First-principles data

crystal  space group  method  result
Mg3ZrPd12  P4/mmm  r2SCAN  ε_2 at 0.5 eV excluding the intraband (Drude) term 101; ε_2 at 0.75 eV excluding the intraband (Drude) term 46; ε_2 at 1 eV excluding the intraband (Drude) term 23; ε_2 at 1.25 eV excluding the intraband (Drude) term 17; ε_2 at 1.5 eV excluding the intraband (Drude) term 17; ε_2 at 2 eV excluding the intraband (Drude) term 26
HfZrCuSi4  No. 63  r2SCAN  ε_2 at 0.5 eV excluding the intraband (Drude) term 35; ε_2 at 0.75 eV excluding the intraband (Drude) term 33; ε_2 at 1 eV excluding the intraband (Drude) term 39; ε_2 at 1.25 eV excluding the intraband (Drude) term 31; ε_2 at 1.5 eV excluding the intraband (Drude) term 27; ε_2 at 2 eV excluding the intraband (Drude) term 23
MgZrPtZn  F-43m  r2SCAN  ε_2 at 0.5 eV excluding the intraband (Drude) term 30; ε_2 at 0.75 eV excluding the intraband (Drude) term 29; ε_2 at 1 eV excluding the intraband (Drude) term 29; ε_2 at 1.25 eV excluding the intraband (Drude) term 41; ε_2 at 1.5 eV excluding the intraband (Drude) term 32; ε_2 at 2 eV excluding the intraband (Drude) term 16
La5Ge2C2  Pbam  r2SCAN  ε_2 at 3 eV excluding the intraband (Drude) term 11; ε_2 at 5 eV excluding the intraband (Drude) term 7.6
TaVWMo  No. 216  r2SCAN  ε_2 at 0.5 eV excluding the intraband (Drude) term 59; ε_2 at 0.75 eV excluding the intraband (Drude) term 27; ε_2 at 1 eV excluding the intraband (Drude) term 24; ε_2 at 1.25 eV excluding the intraband (Drude) term 27; ε_2 at 1.5 eV excluding the intraband (Drude) term 24; ε_2 at 2 eV excluding the intraband (Drude) term 22
LuPt2Si2  No. 129  r2SCAN  ε_2 at 3 eV excluding the intraband (Drude) term 9.9; ε_2 at 5 eV excluding the intraband (Drude) term 8.7
SrLaRh2N2  P-4m2  r2SCAN  ε_2 at 0.5 eV excluding the intraband (Drude) term 23; ε_2 at 0.75 eV excluding the intraband (Drude) term 16; ε_2 at 1 eV excluding the intraband (Drude) term 12; ε_2 at 1.25 eV excluding the intraband (Drude) term 9.0; ε_2 at 1.5 eV excluding the intraband (Drude) term 8.0; ε_2 at 2 eV excluding the intraband (Drude) term 8.2
HfVFe  No. 74  r2SCAN  ε_2 at 0.5 eV excluding the intraband (Drude) term 30; ε_2 at 0.75 eV excluding the intraband (Drude) term 37; ε_2 at 1 eV excluding the intraband (Drude) term 36; ε_2 at 1.25 eV excluding the intraband (Drude) term 35; ε_2 at 1.5 eV excluding the intraband (Drude) term 35; ε_2 at 2 eV excluding the intraband (Drude) term 32
Sc3PtZn3Si2  P-62m  r2SCAN  ε_2 at 3 eV excluding the intraband (Drude) term 15; ε_2 at 5 eV excluding the intraband (Drude) term 11
Y2Pt3Cu  P63/mmc  r2SCAN  ε_2 at 0.5 eV excluding the intraband (Drude) term 49; ε_2 at 0.75 eV excluding the intraband (Drude) term 57; ε_2 at 1 eV excluding the intraband (Drude) term 41; ε_2 at 1.25 eV excluding the intraband (Drude) term 28; ε_2 at 1.5 eV excluding the intraband (Drude) term 22; ε_2 at 2 eV excluding the intraband (Drude) term 25
ZnGa3  Pm-3m  r2SCAN  ε_2 at 3 eV excluding the intraband (Drude) term 4.6; ε_2 at 5 eV excluding the intraband (Drude) term 0.96
Zr6C4P  No. 63  r2SCAN  ε_2 at 0.5 eV excluding the intraband (Drude) term 44; ε_2 at 0.75 eV excluding the intraband (Drude) term 36; ε_2 at 1 eV excluding the intraband (Drude) term 28; ε_2 at 1.25 eV excluding the intraband (Drude) term 23; ε_2 at 1.5 eV excluding the intraband (Drude) term 17; ε_2 at 2 eV excluding the intraband (Drude) term 15
SmGa  No. 63  r2SCAN  ε_2 at 0.5 eV excluding the intraband (Drude) term 27; ε_2 at 0.75 eV excluding the intraband (Drude) term 27; ε_2 at 1 eV excluding the intraband (Drude) term 24; ε_2 at 1.25 eV excluding the intraband (Drude) term 18; ε_2 at 1.5 eV excluding the intraband (Drude) term 17; ε_2 at 2 eV excluding the intraband (Drude) term 14
YbZn11  No. 141  r2SCAN  ε_2 at 3 eV excluding the intraband (Drude) term 17; ε_2 at 5 eV excluding the intraband (Drude) term 3.7
AuGaCl5  No. 15  r²SCAN+rVV10  ε_2 at 0.5 eV excluding the intraband (Drude) term 0.17; ε_2 at 0.75 eV excluding the intraband (Drude) term 0.04; ε_2 at 1 eV excluding the intraband (Drude) term 0.02; ε_2 at 1.25 eV excluding the intraband (Drude) term 0.02; ε_2 at 1.5 eV excluding the intraband (Drude) term 0.20; ε_2 at 2 eV excluding the intraband (Drude) term 0.41
BaAu6Sn2  No. 123  r2SCAN  ε_2 at 3 eV excluding the intraband (Drude) term 8.5; ε_2 at 5 eV excluding the intraband (Drude) term 4.5
Rb3Cu8S6  No. 12  r2SCAN  ε_2 at 3 eV excluding the intraband (Drude) term 3.3; ε_2 at 5 eV excluding the intraband (Drude) term 5.6
PdPt9Cu2  No. 123  r2SCAN  ε_2 at 0.5 eV excluding the intraband (Drude) term 167; ε_2 at 0.75 eV excluding the intraband (Drude) term 102; ε_2 at 1 eV excluding the intraband (Drude) term 58; ε_2 at 1.25 eV excluding the intraband (Drude) term 37; ε_2 at 1.5 eV excluding the intraband (Drude) term 29; ε_2 at 2 eV excluding the intraband (Drude) term 21
Ba2RhAu3In4  No. 115  r2SCAN  ε_2 at 3 eV excluding the intraband (Drude) term 6.3; ε_2 at 5 eV excluding the intraband (Drude) term 5.6
CaPtInSn  No. 36  r2SCAN  ε_2 at 0.5 eV excluding the intraband (Drude) term 39; ε_2 at 0.75 eV excluding the intraband (Drude) term 31; ε_2 at 1 eV excluding the intraband (Drude) term 27; ε_2 at 1.25 eV excluding the intraband (Drude) term 23; ε_2 at 1.5 eV excluding the intraband (Drude) term 19; ε_2 at 2 eV excluding the intraband (Drude) term 17
CaLaMg2Au4  R-3m  r2SCAN  ε_2 at 3 eV excluding the intraband (Drude) term 7.4; ε_2 at 5 eV excluding the intraband (Drude) term 5.3
BaPdIn6  No. 123  r2SCAN  ε_2 at 3 eV excluding the intraband (Drude) term 14; ε_2 at 5 eV excluding the intraband (Drude) term 4.2
MAX-phase Cr2GaN  -  r2SCAN  ε_2 at 3 eV excluding the intraband (Drude) term 14; ε_2 at 5 eV excluding the intraband (Drude) term 10
Au4Al  P213  r2SCAN  ε_2 at 3 eV excluding the intraband (Drude) term 9.0; ε_2 at 5 eV excluding the intraband (Drude) term 4.3